Compound, Space group, Functional, Density of states within about 0.4 eV of the Fermi energy [states/eV per atom]
Hf3Ti7Ga3Sb3, P-62m, DFT-PBEsol, 0.756
Hf5NbRu6, Immm, DFT-PBEsol, 0.545